Computed values

formula; space group; system; theory; remark; result
ZrAl3-type Pd3In; I4/mmm; r2SCAN structure; HSE06 + Boltzmann transport with a constant relaxation time; the same calculation in r2SCAN missed its lab check on Hall coefficients for a constant mean free path; "ordinary Hall coefficient R_0 at 295 K in a weak field parallel to a (negative for electron-like carriers) 9.03 ×10⁻¹⁰ m³/C; ordinary Hall coefficient R_0 in the low-field limit (T = 295 K, H ∥ c, negative for electrons) 2.00 ×10⁻¹⁰ m³/C; low-field ordinary Hall constant at 295 K, averaged over field directions (positive if hole-like) 6.68 ×10⁻¹⁰ m³/C"
AlY2; Pnma, orthorhombic; r²SCAN geometry, b < a < c setting; LAK + Boltzmann transport with a constant relaxation time; the same calculation in r2SCAN missed its lab check on Hall coefficients for a constant mean free path; "ordinary Hall coefficient R_0 at 295 K in a weak field parallel to a (negative for electron-like carriers) -0.053 ×10⁻¹⁰ m³/C; weak-field ordinary Hall coefficient at 295 K with the magnetic field along the b axis 2.96 ×10⁻¹⁰ m³/C; ordinary Hall coefficient R_0 in the low-field limit (T = 295 K, H ∥ c, negative for electrons) -7.41 ×10⁻¹⁰ m³/C; low-field ordinary Hall constant at 295 K, averaged over field directions (positive if hole-like) -1.50 ×10⁻¹⁰ m³/C"
Ni3Ca2Ge2; Pmma, orthorhombic; relaxed using the r2SCAN functional, b the shortest axis and a the longest; PBEsol + Boltzmann transport with a constant relaxation time; "the same calculation in r2SCAN missed its lab check on Hall coefficients for a constant mean free path; so anisotropic that a polycrystal's value can lie far from the mean"; "ordinary Hall coefficient R_0 at 295 K in a weak field parallel to a (negative for electron-like carriers) -2.06 ×10⁻¹⁰ m³/C; weak-field ordinary Hall coefficient at 295 K with the magnetic field along the b axis 1.85 ×10⁻¹⁰ m³/C; ordinary Hall coefficient R_0 in the low-field limit (T = 295 K, H ∥ c, negative for electrons) 3.08 ×10⁻¹⁰ m³/C; low-field ordinary Hall constant at 295 K, averaged over field directions (positive if hole-like) 0.957 ×10⁻¹⁰ m³/C"
Pb3Ba5; I4/mcm, tetragonal; structure optimized with r2SCAN; LAK + Boltzmann transport with a constant mean free path; "the same calculation in r2SCAN missed its lab check; the structure isn't fully relaxed; so anisotropic that a polycrystal's value can lie far from the mean"; "ordinary Hall coefficient R_0 at 295 K in a weak field parallel to a (negative for electron-like carriers) -78.0 ×10⁻¹⁰ m³/C; ordinary Hall coefficient R_0 in the low-field limit (T = 295 K, H ∥ c, negative for electrons) 78.6 ×10⁻¹⁰ m³/C; low-field ordinary Hall constant at 295 K, averaged over field directions (positive if hole-like) -25.8 ×10⁻¹⁰ m³/C"
Ru2SrAs2; I4/mmm, tetragonal; structure optimized with r2SCAN; LAK + Boltzmann transport with a constant relaxation time; "the same calculation in r2SCAN missed its lab check on Hall coefficients for a constant mean free path; the mean Hall coefficient's sign depends on the scattering that is assumed"; "ordinary Hall coefficient R_0 at 295 K in a weak field parallel to a (negative for electron-like carriers) 4.73 ×10⁻¹⁰ m³/C; ordinary Hall coefficient R_0 in the low-field limit (T = 295 K, H ∥ c, negative for electrons) -9.20 ×10⁻¹⁰ m³/C; low-field ordinary Hall constant at 295 K, averaged over field directions (positive if hole-like) 0.084 ×10⁻¹⁰ m³/C"
fcc calcium metal; -; structure optimized with r2SCAN; LAK + Boltzmann transport with a constant relaxation time; the same calculation in r2SCAN missed its lab check on Hall coefficients for a constant mean free path; weak-field ordinary Hall coefficient at 295 K -3.94 ×10⁻¹⁰ m³/C
Pd2LaGe2; I4/mmm, tetragonal; structure optimized with r2SCAN; r2SCAN + Boltzmann transport with a constant mean free path; this method missed its lab check; "ordinary Hall coefficient R_0 at 295 K in a weak field parallel to a (negative for electron-like carriers) 1.81 ×10⁻¹⁰ m³/C; ordinary Hall coefficient R_0 in the low-field limit (T = 295 K, H ∥ c, negative for electrons) -1.37 ×10⁻¹⁰ m³/C; low-field ordinary Hall constant at 295 K, averaged over field directions (positive if hole-like) 0.747 ×10⁻¹⁰ m³/C"
TiNiAs; Pnma; r2SCAN structure, axes b < a < c; HSE06 + Boltzmann transport with a constant relaxation time; "the same calculation in r2SCAN missed its lab check on Hall coefficients for a constant mean free path; a component's sign depends on the scattering that is assumed"; "ordinary Hall coefficient R_0 at 295 K in a weak field parallel to a (negative for electron-like carriers) -0.062 ×10⁻¹⁰ m³/C; weak-field ordinary Hall coefficient at 295 K with the magnetic field along the b axis 4.04 ×10⁻¹⁰ m³/C; ordinary Hall coefficient R_0 in the low-field limit (T = 295 K, H ∥ c, negative for electrons) 12.0 ×10⁻¹⁰ m³/C; low-field ordinary Hall constant at 295 K, averaged over field directions (positive if hole-like) 5.34 ×10⁻¹⁰ m³/C"